A sheet of Cd2I3Cl was studied in DFT-r2SCAN, where its ionization potential equals 6.67 eV.

a (101̄0)-oriented Al₂S₃ surface (space group R3̄c) (film thickness 3.5 Å) was studied in DFT-r2SCAN, where its ionization potential equals 6.55 eV.

Within DFT-PBEsol, the (111) surface of diamond-cubic Ge (space group Fd-3m) (6.7 Å film, hydrogen-capped) is found to have an ionization potential of 4.63 eV.

a (110)-oriented rock salt NaCl surface (film thickness 18.1 Å) was studied in PBE0@PBE, where its ionization potential equals 7.71 eV. Experimentally, NaCl (Fm-3m) has an ionisation energy of 8.54 eV (photoelectric threshold).

The (010) surface of GeSiO4 (space group Cmmm) (12.3 Å film) was studied in DFT-r2SCAN, where its ionization potential equals 8.13 eV.

Within DFT (LDA), a (11-20) film of CdHgS2 (about 8 Å thick ({110} on the underlying cubic axes), with Te for the outermost S) is found to have an ionization potential of 5.04 eV.

Within HSE06@PBE, a (100)-oriented KAlF₄ surface (space group I4̄m2) (film thickness 18.3 Å) is found to have an ionization potential of 10.73 eV.

An atomically thin sheet of In₄TeSeS₂ (space group Cm) (layer count 2) was studied in PBE+D3(BJ) (remark: doubtful), where its ionization potential equals 5.41 eV.

The (10-10) surface of wurtzite AlN (space group P63mc) (13.5 Å film) was studied in LAK, where its ionization potential equals 5.86 eV. In experiments on AlN (P63mc), the ionisation energy is 9.5 eV (air-exposed epitaxial film, unchanged after sputter and anneal, synchrotron ARUPS).

a (001)-oriented rock salt ScN surface (film thickness 6.8 Å) was studied in DFT-HSE06, where its ionization potential equals 4.06 eV.

An atomically thin sheet of litharge (PbO) (layer count 4) was studied in HSE06@PBE, where its ionization potential equals 4.81 eV.

An atomically thin sheet of B₆C₃SeS₂ was studied in DFT-PBEsol (remark: doubtful), where its ionization potential equals 4.80 eV.

a (010)-oriented Ga₂AlAs₃ surface (space group Imm2) (film thickness 18.1 Å) was studied in HSE06@PBE, where its ionization potential equals 5.44 eV.

The (010) surface of HfZrO4 (space group P21/m) (3.6 Å film) was studied in DFT (LDA), where its ionization potential equals 6.58 eV.

Within DFT-PBEsol, an atomically thin sheet of Ga₈Te₃SeS₄ (remark: doubtful) is found to have an ionization potential of 5.63 eV.

Within DFT (LDA), the (11-20) surface of In5P2As3 (space group R3m) (8.5 Å film) is found to have an ionization potential of 5.17 eV.

Within DFT-r2SCAN, a (111)-oriented Cs₂PtI₆ surface (space group Fm3̄m) (film thickness 13.0 Å) is found to have an ionization potential of 5.66 eV.

Within HSE06@PBE, an atomically thin sheet of SnHfO₃ (space group R3̄) (layer count 2) is found to have an ionization potential of 5.48 eV.

Within r²SCAN+rVV10, a (100)-oriented In₃PAsSb surface (space group Imm2) (film thickness 8.7 Å) is found to have an ionization potential of 4.91 eV.

Within DFT (LDA), an atomically thin sheet of 2H-WSSe (space group P6₃mc) (layer count 3) (remark: doubtful) is found to have an ionization potential of 3.99 eV.

a (110)-oriented Cs₂AgGaF₆ surface (space group Fm3̄m) (film thickness 9.5 Å) was studied in PBE+D3, where its ionization potential equals 6.38 eV.

Within DFT (LDA), a (0001) film of SiO2 (about 9 Å thick, with S for the outermost O) is found to have an ionization potential of 7.15 eV.

Within PBE0@PBE, a (110)-oriented Ta₂O₅ surface (space group Cmmm) (film thickness 3.7 Å) is found to have an ionization potential of 8.35 eV.

Within HSE06@PBE, the (100) surface of LiGaSSe (space group Pmn21) (3.9 Å film) is found to have an ionization potential of 6.65 eV.

Within PBE+D4, an atomically thin sheet of ordered GaSe₀.₅S₀.₅ is found to have an ionization potential of 5.96 eV.

a (100)-oriented ordered Hf₀.₅Ti₀.₅O₂ surface (space group I4̄m2) (film thickness 7.8 Å) was studied in PBEsol+U, where its ionization potential equals 6.73 eV.

An atomically thin sheet of ordered In₀.₅Ga₀.₅Se (space group R3m) (layer count 2) was studied in PBE+D3(BJ) (remark: doubtful), where its ionization potential equals 5.73 eV.

a (112̄0)-oriented BeCdHgSe₃ surface (space group P3m1) (film thickness 6.1 Å) was studied in DFT (LDA), where its ionization potential equals 5.90 eV.

The (10-10) surface of 4H-SiC (space group P63mc) (8.0 Å film, hydrogen-capped) was studied in PBE0@PBE, where its ionization potential equals 6.01 eV.

a (112̄0)-oriented CuPt-ordered In₀.₅Ga₀.₅Sb surface (film thickness 6.8 Å) was studied in DFT-PBE, where its ionization potential equals 4.61 eV.

a (110)-oriented thortveitite-type Cd₂V₂O₇ surface (film thickness 11.1 Å) was studied in DFT-PBE, where its ionization potential equals 7.22 eV.

A thin film exposing the (101̄0) face of CdSe (ca. 8 Å thick, outermost selenium exchanged for sulfur) was studied in rVV10, where its ionization potential equals 6.05 eV.